First-principles data

At the SevenNet-l3i5 (machine-learned potential) level, the hexagonal Fe7Co(11-20) surface (P-6m2, no. 187) (4.9 Å thick film) shows an E_surf of 2.1 J m-2.
According to PBEsol+SOC, the (0001) surface of Pd3Cu (P63/mmc) (8.9 Å film) has an E_surf of 1.6 J m-2.
At the r²SCAN level, the monoclinic Au2Cu8Si(1 0 0) surface (C2/m, no. 12) (12.7 Å thick film) shows an E_surf of 1.4 J m-2.
According to PET-OMat-S (machine-learned potential), the (010) surface of TaNbNi2Al4 (Cm) (9.4 Å film) has an E_surf of 1.7 J m-2.
At the PET-OMat-S (machine-learned potential) level, the tetragonal AuAg2In(1 0 0) surface (I4/mmm, no. 139) (6.1 Å thick film) shows an E_surf of 0.8 J m-2.
According to GGA-PBEsol, the monoclinic Al5P2As2Sb(0 1 0) surface (Cm, no. 8) (8.0 Å thick film) has an E_surf of 0.8 J m-2.
At the mBEEF level, the monoclinic AgGa4Al3(0 1 0) surface (C2/m, no. 12) (5.8 Å thick film) (remark: doubtful: it includes the strain energy of another functional's geometry) shows an E_surf of 0.7 J m-2.
At the optB86b-vdW level, the (100) surface of Mg8Pd2Sn3 (Cmmm) (4.3 Å film) (remark: doubtful: it includes the strain energy of another functional's geometry) shows an E_surf of 0.7 J m-2.